First-principles data

[r²SCAN-D4//ωB97X-D3(BJ)] dissociative attachment of a free electron to RuO2I (gas phase, products RuO2⁻ and I) (remark: not checked against measurements): thermochemical reaction threshold ΔE(0 K) = 0.47 eV
[PBE0-D3(BJ)//ωB97X-D3(BJ)] fragmentation of a free BiS molecule into atomic bismuth and the S⁻ anion upon electron capture (remark: not checked against measurements): thermochemical reaction threshold ΔE(0 K) = 1.30 eV
[r²SCAN on r²SCAN+rVV10 geometries] hydroxylated m-HfO2(-111) with terminal and bridging OH coverages of 2.3 and 2.3 nm⁻², C atom (in C6H16HfN2; bonded to 3 H and N; C-N 1.47 Å) of the adsorbed product of the step O-H* + O-Hf(NEtMe)3* → (O)2Hf(NEtMe)2* + HNEtMe (earlier: Hf(NEtMe)4 binds at O-H and loses NEtMe as HNEtMe), adsorbate coverage of 0.76 per nm² (remark: the product may have lower forms): ground-state QTAIM charge of C = 0.33 e, Bader charge of C with the core hole (hole charge included) = -0.78 e, change in adsorbate Bader electron population from the ground state to the core-hole state (overestimates electron transfer) = 0.15
[RPBE//rev-vdW-DF2] surface reaction CH2NH_ads → CH2_ads + NH_ads over W(110): barrier height from the adsorbed reactant to the transition state = 0.69 eV, apparent activation barrier, referenced to the gas-phase reactant = -1.26 eV
[optB88-vdW//rev-vdW-DF2] Ru(EtCp) adsorbed on Ru(10-11) (remark: the same calculation in rev-vdW-DF2 missed its lab check): formation energy referenced to solid Ru and gas-phase CH4 and H2 = 5.12 eV
[r2SCAN meta-GGA] amorphous In-Ga-Zn oxide (In:Ga:Zn = 1:1:4), O atom (neighbours Ga at 1.83 Å (which has 3 O), Zn at 1.94 Å (4 O), Zn at 1.99 Å (4 O), In at 2.53 Å (5 O); 2.96 Å from the defect) at an O vacancy (charge +1; the missing O was bonded to 1 Ga and 2 Zn; nearest metals Ga at 1.7 Å, Zn at 1.9 Å, Zn at 2.8 Å, Ga at 3.3 Å and Zn at 3.4 Å) (remark: a learned potential made the glass; this form is never the stable one in HSE06): s-like net spin within the atom's PAW radius = 0.003 electrons, p-orbital spin population in the atom's PAW sphere = 0.059 electrons
[rev-vdW-DF2] reaction Nb(CH3NCH2)(N(CH3)2)* → Nb(N(CH3)2)* + CH3NCH2* on Si-terminated NbSi2(10-12) (remark: the saddle has no imaginary mode on a rigid slab): Nb-N bond length in the transition state (breaking bond) = 3.40 angstrom, q_ads(TS), net Bader charge = -0.24 e, ZPVE correction to the forward barrier height = -0.06 eV
[r²SCAN+rVV10//rev-vdW-DF2] reaction Ni(tmeda)Cl2* → Ni(tmeda)Cl* + Cl* on Ni-terminated δ-Ni2Si(100) (axes b < a < c), tmeda: tetramethylethylenediamine (remark: this method puts whole depositions too far uphill; may be bound too weakly, as this method favours another spin): energy of reaction with all species adsorbed separately = -1.44 eV
[harmonic transition-state theory on RPBE//rev-vdW-DF2] cleavage of CH3NCCH2* into CH3NC* and CH2* on MnP-type RhSi(011) terminated by Si (axis convention b < a < c): log10(k_1/s⁻¹), forward step, T = 200 °C = -1.2, log10(k_1/s⁻¹), forward step, T = 300 °C = 1.3, log10(k_1/s⁻¹), forward step, T = 400 °C = 3.1, log10 of the reverse rate constant in s⁻¹ at 300 °C, per site at unit coverages = 8.5, log10 of the reaction probability per gas-surface collision at 300 °C = -7.3
[optB88-vdW//rev-vdW-DF2] CH3I adsorbed on the Mo/N-terminated (001) surface of β-Mo2N (remark: the same calculation in rev-vdW-DF2 missed its lab check): surface binding energy of the adsorbate, E_b (negative if bound) = -1.15 eV, formation energy relative to CH4(g), HI(g) and H2(g) = -0.52 eV
[rev-vdW-DF2//r²SCAN+rVV10] amorphous HfF4, reaction Hf(NMe2)2* + 2 F* → Hf vacancy + HfF2(NMe2)2(g) at a top Hf atom (originally bonded to 6 F), 1.39 nm² cell (remark: not checked against measurements; one site of one small amorphous model): desorption energy of the etching product = 2.47 eV
[HSE06 hybrid DFT] diamond cubic Si (Fd-3m), Al on Si's site next to B on Si's site, charge -1, spin 1/2, about C3v symmetry, nucleus: Si with 4 Si at 2.36 to 2.37 Å, 5.75 Å from the atom with the most spin, mean of 3 alike (remark: probably depends on the cell's size; the isotropic part lacks core polarization): ²⁹Si A-tensor principal component of least magnitude = -1.37 MHz, ²⁹Si principal hyperfine coupling constant (intermediate in magnitude) = -1.71 MHz, largest-magnitude principal value of the ²⁹Si hyperfine tensor = -6.37 MHz